Computed values

We ran B3LYP+SOC on CdRb2F2Br2 (space group I4/mmm, No. 139) and found that its bulk modulus is 16 GPa.
We ran PET-OMat-S+D3(BJ) (machine-learned potential) on BAlAs2 (space group Pmm2, No. 25) (biaxial ε_∥ = -1.5%, (001) plane) and found that its energy relative to the unstrained cell is 4.129 meV/atom and its mean in-plane stress, positive in tension is -2.540 GPa.
When MgThI6 (space group P-31m) is calculated with r2SCAN+D3(BJ), the hole mass (harmonic mean over directions) is 1.239 m_e.
When Hf2SiN (space group Immm, No. 71) is calculated with r2SCAN meta-GGA, the volume is 15.2 Å³/atom.